DFT results

Within PBEsol, diffusion of the interstitial Al along the Σ3 (112)[1-10] symmetric tilt grain boundary in rock-salt TiN (remark: not checked against measurements) is found to have a segregation energy relative to the same defect in bulk TiN (negative = favourable) of -7.49 eV.